Calculated properties

Compound	Symmetry	Theory	Remark	Result
Ni3Sn2Bi2	C2/m	DFT (LDA)	-	density of states N(E) averaged over approximately E_F ± 0.2 eV 0.469 states/eV per atom
TiWO₅	No. 38	PET-OMat-S (machine-learned potential)	without LO-TO splitting	highest optical phonon frequency at Γ 808 cm^-1